DFT results

INZn2, two-dimensional crystal by GGA-PBE => average nearest-neighbor distance 2.165 Å, z_max − z_min of the atomic positions 3.811 Å, lattice parameter a 3.657 Å, average of the 3 shortest interatomic distances from the I site 2.732 Å
C2N2NbW3 in Pmm2, +2% equibiaxial strain in (001), other strain components zero by r²SCAN => average nearest-neighbor distance 2.205 Å, distance from carbon to the closest atom in its first coordination shell 2.166 Å, longest C bond length in the first coordination shell 2.284 Å
SSeTi, two-dimensional crystal, constrained to the SnSSe lattice by GGA-PBEsol => average nearest-neighbor distance 2.509 Å, z_max − z_min of the atomic positions 2.690 Å, average of the 6 shortest interatomic distances from the Ti site 2.538 Å
Y2PdInGe4 in P4/mmm, on the lattice of Y2PdInSn4 by GGA-PBEsol => average nearest-neighbor distance 3.098 Å, average of the 12 shortest interatomic distances from the Ge site 3.186 Å
SiSn in P3m1, +3% equibiaxial strain in (0001), other strain components zero by GGA-PBE => average nearest-neighbor distance 2.634 Å, distance from silicon to the closest atom in its first coordination shell 2.610 Å, longest Si bond length in the first coordination shell 2.679 Å
SeSnTe in P3m1, +2% equibiaxial strain in (0001), other strain components zero by PBE+D3(BJ) => average nearest-neighbor distance 2.927 Å, distance from tellurium to the closest atom in its first coordination shell 3.000 Å, longest Te bond length in the first coordination shell 3.248 Å
BaO6SrTa2 in Amm2, constrained to the BaSrRu2O6 lattice by GGA-PBEsol => average nearest-neighbor distance 2.123 Å, average of the 6 shortest interatomic distances from the Ta site 2.044 Å
AlMgO4Sc in R3m, constrained to the CdScAlO4 lattice by GGA-PBEsol => average nearest-neighbor distance 2.026 Å, average of the 4 shortest interatomic distances from the Mg site 2.043 Å
CMgSeSn in R3m, uniaxial [11-20] strain of -2.4%, laterally clamped by GGA-PBEsol => average nearest-neighbor distance 2.236 Å, distance from tin to the closest atom in its first coordination shell 2.013 Å, longest Sn bond length in the first coordination shell 2.013 Å
N2NbTa in Cm, -3% equibiaxial strain in (010), other strain components zero by r²SCAN => average nearest-neighbor distance 2.022 Å, distance from niobium to the closest atom in its first coordination shell 2.005 Å, longest Nb bond length in the first coordination shell 2.143 Å
Ta2NbSi6 in C222, +1.6% biaxial strain in the (100) plane, other dimensions held by GGA-PBE => average nearest-neighbor distance 2.622 Å, distance from silicon to the closest atom in its first coordination shell 2.606 Å, longest Si bond length in the first coordination shell 2.901 Å
Al4As2PSb in Cm, constrained to the Ga4PAs2Sb lattice by GGA-PBE => average nearest-neighbor distance 2.462 Å, average of the 4 shortest interatomic distances from the Al site 2.517 Å
CuGaS2 in P3m1, +1% biaxial strain in the (0001) plane by GGA-PBEsol (remark: doubtful) => average nearest-neighbor distance 2.257 Å, distance from sulfur to the closest atom in its first coordination shell 2.231 Å
Br6Cs2GeHg in P4/mmm, -3% equibiaxial strain in (001), other strain components zero by GGA-PBEsol => average nearest-neighbor distance 2.884 Å, distance from mercury to the closest atom in its first coordination shell 2.664 Å, longest Hg bond length in the first coordination shell 2.958 Å
La2Mn2I in P-6m2, +4.5% shear strain between [1-100] and [0001] by GGA-PBEsol (remark: doubtful) => average nearest-neighbor distance 2.769 Å, distance from iodine to the closest atom in its first coordination shell 3.338 Å, longest I bond length in the first coordination shell 3.515 Å
Ga2PSb in P-4m2, constrained to the In2PSb lattice by GGA-PBEsol => average nearest-neighbor distance 2.646 Å, average of the 4 shortest interatomic distances from the Ga site 2.687 Å
HfSnCl8 in P2, on the lattice of HfTiCl8 by PBE+D3(BJ) => average nearest-neighbor distance 2.382 Å, average of the 6 shortest interatomic distances from the Sn site 2.491 Å
MoSe2, sheet, on the lattice of MoS2 by GGA-PBE => average nearest-neighbor distance 2.517 Å, z_max − z_min of the atomic positions 3.439 Å, average of the 3 shortest interatomic distances from the Se site 2.517 Å
In2O3 in Pbcn, uniaxial [001] strain of -3.6%, laterally clamped by GGA-PBEsol => average nearest-neighbor distance 2.114 Å, distance from indium to the closest atom in its first coordination shell 2.104 Å, longest In bond length in the first coordination shell 2.296 Å
La2RuSbO6 in Fm-3m, on the lattice of La2RuMnO6 by DFT-LDA => average nearest-neighbor distance 2.065 Å, average of the 6 shortest interatomic distances from the Sb site 1.899 Å
Al5Ga3Se4Te4, two-dimensional crystal, under an in-plane biaxial strain of -1.6% by GGA-PBEsol => average nearest-neighbor distance 2.510 Å, z_max − z_min of the atomic positions 5.052 Å, distance from aluminum to the closest atom in its first coordination shell 2.459 Å, longest Al bond length in the first coordination shell 2.614 Å
Ag2CrO4 in Cmcm, on the lattice of Na2CrO4 by GGA-PBEsol => average nearest-neighbor distance 1.843 Å, mean radius of the first coordination shell around the silver site 2.408 Å
Cs2LiMnC6N6 in Fm-3m, -3% uniaxial strain along [110], other dimensions held by GGA-PBE => average nearest-neighbor distance 1.601 Å, distance from nitrogen to the closest atom in its first coordination shell 1.176 Å, longest N bond length in the first coordination shell 1.177 Å
Ba2CuO6W in Fm-3m, shear strain of +3.6% between the [110] and [001] directions by GGA-PBEsol => average nearest-neighbor distance 2.128 Å, distance from tungsten to the closest atom in its first coordination shell 1.932 Å, longest W bond length in the first coordination shell 1.933 Å
IrNbRu2 in Fm-3m, constrained to the NbRu2Al lattice by GGA-PBE => average nearest-neighbor distance 2.678 Å, average of the 8 shortest interatomic distances from the Ir site 2.678 Å
ZrPtSi2 in Pmc21, +2% uniaxial strain along [010], other dimensions held by GGA-PBEsol => average nearest-neighbor distance 2.562 Å, distance from silicon to the closest atom in its first coordination shell 2.462 Å, longest Si bond length in the first coordination shell 3.050 Å
GeBiGaSe4 in I-4m2, on the lattice of GeBiSbSe4 by GGA-PBE => average nearest-neighbor distance 2.756 Å, average of the 6 shortest interatomic distances from the Ga site 2.789 Å
KBiHf2O6 in Amm2, +1.5% biaxial strain in the (100) plane, other dimensions held by GGA-PBEsol => average nearest-neighbor distance 2.138 Å, distance from hafnium to the closest atom in its first coordination shell 2.020 Å, longest Hf bond length in the first coordination shell 2.184 Å
CdZn3S3Se in Cm, +1.6% biaxial strain in the (001) plane, other dimensions held by GGA-PBE => average nearest-neighbor distance 2.416 Å, distance from selenium to the closest atom in its first coordination shell 2.512 Å, longest Se bond length in the first coordination shell 2.536 Å
O6Pb2TiZr in Pmm2, shear strain of +4.5% between the [001] and [100] directions by GGA-PBE => average nearest-neighbor distance 2.021 Å, distance from zirconium to the closest atom in its first coordination shell 1.964 Å, longest Zr bond length in the first coordination shell 2.126 Å
PbSi14Sn in P-42m, constrained to the SnGeSi14 lattice by GGA-PBEsol => average nearest-neighbor distance 2.367 Å, average of the 4 shortest interatomic distances from the Pb site 2.542 Å
Cd3Te4Zn in P-43m, uniaxial [110] strain of -3.6%, laterally clamped by DFT-LDA => average nearest-neighbor distance 2.645 Å, distance from zinc to the closest atom in its first coordination shell 2.581 Å, longest Zn bond length in the first coordination shell 2.596 Å